Calculated properties

Calculations on a vacancy of Si next to interstitial H in diamond cubic Si (Fd-3m) (charge 0, spin 1/2, about Cs symmetry, nucleus: Si with 4 Si at 2.35 to 2.36 Å, 3.81 Å from the atom with the most spin, mean of 2 alike) with PBEsol on HSE06 geometries (remark: the isotropic part lacks core polarization) yield an isotropic ²⁹Si hyperfine coupling a of -26.2 MHz and an axial ²⁹Si hyperfine coupling b (A∥ = a + 2b) of -4.40 MHz.